Simulation summary

A Lu_Hf-Y_Hf pair in monoclinic HfO2 (space group No. 14) (charge -1, spin 1/2, about C1 symmetry, nucleus: O with 1 Hf at 2.10 Å, 1 Lu at 2.24 Å and 1 Y at 2.34 Å, with the most spin) was studied in HSE06 (remark: this charge is never the stable one), where its isotropic ¹⁷O HFCC equals -42.2 MHz, its anisotropic part b of the ¹⁷O hyperfine interaction (A∥ = a_iso + 2b) equals -122 MHz, its ¹⁷O quadrupole coupling constant equals -15.1 MHz, its nuclear quadrupole coupling asymmetry η equals 0.19, its local spin population from Voronoi analysis equals 0.832 electrons and its s-projected spin magnetization within the atom's PAW sphere equals 0.011 electrons.